Simulation summary

crystal	space group	system	method	remark	result
(100)-oriented NbPd surface	C2/m	slab thickness = 13.6 Å	DFT-LDA	-	density of states within about 0.2 eV of the Fermi level 0.965 states/eV per atom
(010)-oriented Pt7Cu5 surface	C2/m	slab thickness = 12.1 Å	WC	-	density of states within about 0.2 eV of the Fermi level 1.119 states/eV per atom
Hf3TaS2Se6	P2/m	two-dimensional structure, 1L	r2SCAN+D3(BJ)	doubtful	density of states within about 0.2 eV of the Fermi level 0.354 states/eV per atom
(010)-oriented ScMoB2 surface	Amm2	slab thickness = 9.7 Å	rev-vdW-DF2	-	density of states within about 0.2 eV of the Fermi level 0.674 states/eV per atom
(110)-oriented La2Ni3Si2 surface	C2/m	slab thickness = 10.4 Å	HISS+SOC	-	density of states within about 0.2 eV of the Fermi level 0.403 states/eV per atom
(110)-oriented Sr2Pd3 surface	Cmce	slab thickness = 9.7 Å	r2SCAN+D3(BJ)-ATM	-	density of states within about 0.2 eV of the Fermi level 0.362 states/eV per atom
ZnAl3	C2/m	(010) surface, 8.4 Å film	HSE	-	density of states within about 0.2 eV of the Fermi level 0.341 states/eV per atom
ScRuPtSn	I-4m2	(100) surface, 10.7 Å film	HISS	-	density of states within about 0.2 eV of the Fermi level 0.353 states/eV per atom
Fe2Co3	-	(0001)-oriented film, parent-cubic {111} orientation, thickness of about 8 Å, with replacement of the outermost cobalt by nickel	HSE	doubtful: the cells may be in different spin or electronic states, so their differences needn't come from the stated change	density of states within about 0.2 eV of the Fermi level 0.168 states/eV per atom; spin polarisation near the Fermi level 12.53 %
(11-20)-oriented CrMoCN surface	P3m1	slab thickness = 7.0 Å	BEEF-vdW	-	density of states within about 0.2 eV of the Fermi level 0.655 states/eV per atom
(11-20)-oriented TiNb3C3 surface	R3m	slab thickness = 7.7 Å	HSEsol	doubtful: the k-mesh, or the interpolation on it, may be too coarse	density of states within about 0.2 eV of the Fermi level 0.421 states/eV per atom
Tl4SSe	C2/m	-	r²SCAN	-	density of states within about 0.2 eV of the Fermi level 0.041 states/eV per atom